1. clean cubic TaN(100) in a distorted geometry, Ga atom (bonded to 3 C, and to N of the surface) of intact adsorbed GaEt3, coverage 0.65 per nm²: r2SCAN on r2SCAN+rVV10 geometries (remark: the thin slab distorts; the surface is metastable, as it has a lower form) initial-state Bader charge of Ga (no core hole) 1.29 e, final-state partial charge on Ga from Bader analysis, including the charge of the core hole 1.52 e, change in adsorbate Bader electron population from the ground state to the core-hole state (overestimates electron transfer) 0.46
2. gaseous InMe2(iPr), name: isopropyldimethylindium: G0W0@ωB97X-D3(BJ)//ωB97X-D3(BJ) binding energy of occupied level 1, counted from the highest, with levels of like energy grouped 8.5 eV
3. amorphous phase of In-Ga-Zn-O with 1:1:4 cation stoichiometry, O atom (bonded to 4 Zn; 2.78 Å from the defect) at an O vacancy holding one H (charge -1; as H on metal; the missing O was bonded to 1 In, 1 Ga and 2 Zn; nearest metals Ga at 1.9 Å, Zn at 2.1 Å, In at 2.4 Å, Zn at 2.6 Å and In at 3.3 Å): HSE06 on r2SCAN geometries (remark: such values missed their lab check; a learned potential made the glass; it may ionize in a larger cell; metals trap two of the electrons, and in HSE06 such forms are almost never as stable as charge +1) NQCC C_Q for ¹⁷O 2.97 MHz
4. gas-phase dissociative ionization e⁻ + SnEt4 → SnEt3⁺ + C2H5 + 2 e⁻: CCSD(T)//ωB97X-D3(BJ) (remark: not checked against measurements) thermochemical threshold at 0 K 8.98 eV
5. hexacoordinate site on the (100) face of ScF3, reaction Sc(NMe2)2* + F* → Sc vacancy + ScF(NMe2)2(g) at a top Sc atom (originally bonded to 6 F), 1.62 nm² cell: ωB97M-V//r2SCAN+rVV10 (remark: not checked against measurements; a state may be metastable; includes a rearrangement of the surface; the vacancy's form may be peculiar to r2SCAN+rVV10) E_des of the etch product 4.84 eV
6. wurtzite Zn0.67Mg0.33O with Si on 2.08% of the cation sites and compensating vacancies on 2.08% of the cation sites, stress-free, one quasi-random Zn30Mg16SiO48 cell: r²SCAN (remark: not checked against measurements) lattice constant a 3.247 Å, lattice constant c 5.163 Å
7. gas-phase dissociative ionization e⁻ + SnH(OMe)3 → Sn(OMe)3 + H⁺ + 2 e⁻: CCSD(T)//ωB97X-D3(BJ) (remark: not checked against measurements) thermochemical threshold at 0 K 16.66 eV
8. orthorhombic zirconium disilicide in Cmcm, #63, randomly placed C atoms on Si sites, 5.9 per 100 lattice sites, or 9% of the Si sites: LDA on PBEsol geometries density of states at the Fermi level 0.25 states/(eV atom)
9. gallium(III) nitride, Pb-for-Ga substitution (PbGa), charge -1, no free-carrier scattering, 1e20 defects/cm³: HSE06 (partly with r2SCAN force constants) + T-matrix and Boltzmann transport (remark: the same calculation in r2SCAN missed its lab check on dopants that give free carriers) average phonon-defect scattering rate at 1 THz due to the mass difference only 0.20 ns⁻¹, average phonon-defect scattering rate at 1.5 THz due to the mass difference only 1.3 ns⁻¹, average phonon-defect scattering rate at 2 THz due to the mass difference only 6.0 ns⁻¹, average phonon-defect scattering rate at 3 THz due to the mass difference only 130 ns⁻¹, average phonon-defect scattering rate at 4 THz due to the mass difference only 78 ns⁻¹, average phonon-defect scattering rate at 6 THz due to the mass difference only 35 ns⁻¹
10. W2C in P-31m, dissolved Pd, rich limits set by the pure elements or spontaneous vacancies, ignoring other compounds: optB86b-vdW on r2SCAN geometries (remark: not checked against measurements) Q_int (equilibrium, W-rich, from the most stable site) 4.55 eV, Q_int (equilibrium, C-rich, from the most stable site) 4.63 eV
11. bare β-Si3N4(0001), band of the N-C stretch of CH2 bonded to C and N (mixed with the N-C stretch of CH3 bonded to N; the highest in wavenumber of 4 such; one mode per cell) at the reacting site after the step Hf(NEtMe)4 → Hf(NEtMe)3* + NEtMe*, 1.5 nm² cell: rev-vdW-DF2 (remark: such values missed their lab check in r2SCAN+rVV10; the product may have lower forms) harmonic wavenumber 1169 cm^-1
12. unpassivated Ru(0001) surface, reaction CoCp2 → Co(C5H5)* + C5H5* (dissociative adsorption), 1.01 nm² cell: r2SCAN+rVV10 (remark: the saddle may be that of another motion) qB(reacting Co, TS) 0.75 e
13. reaction of adsorbed MoF5 with adsorbed SiH3 to adsorbed MoF4 and adsorbed SiH3F on Mo/Si-terminated tetragonal MoSi2(110): harmonic transition-state theory on RPBE//rev-vdW-DF2 (remark: a lower path, on which other bonds change too, may exist) log10 of the forward rate constant in s⁻¹ at 200 °C, per site at unit coverages 2.1, log10 of the forward rate constant in s⁻¹ at 300 °C, per site at unit coverages 3.9, log10 of the forward rate constant in s⁻¹ at 400 °C, per site at unit coverages 5.2, base-10 logarithm of the per-site reverse rate constant in s⁻¹ at 300 °C and unit coverages -5.3
14. bare NiAl(110), ordered monolayer of the phosphonic acid C11H23O3P (R-PO(OH)2 → RPO3H* + ½ H2, R = undec-10-enyl), 3.46 molecules per nm², 2 per cell: rev-vdW-DF2 (remark: this kind of calculation missed its lab check) monolayer thickness (top atom of the uncoated surface to top atom of the molecules, excluding H) 12.6 Å
15. amorphous Ga-Zn oxide (Ga:Zn = 2:1), O atom (bonded to 1 Ga and 2 Zn; 3.42 Å from the defect) at an O vacancy (charge +2; the missing O was bonded to 2 Ga and 1 Zn; nearest metals Zn at 1.9 Å, Ga at 2.5 Å, Ga at 2.8 Å, Ga at 2.8 Å and Ga at 3.2 Å): r²SCAN (remark: not checked against measurements; a learned potential made the glass; without the cell's charged background, about 0.2 eV higher per unit of positive charge; with the core hole its sign may differ) initial-state O 1s core-level shift (CLS) from the mean O binding energy in the defect-free film -0.34 eV, O 1s binding energy shift without final-state effects, relative to the same atom in the absence of the defect 0.00 eV
16. Zn replacing Al near the interface of an amorphous Al2O3 layer on amorphous InGaZn4O7, 0.9 Å into the amorphous Al2O3 from interface 2, at a site bonded to 5 O: HISS (remark: one site in one model; involves a charge at which the stack's own anions bond to each other; not converged with the cell's size; the same calculation in HSE06 missed its lab check) thermodynamic transition level ε(+1/0) relative to the valence band maximum of amorphous InGaZn4O7 1.22 eV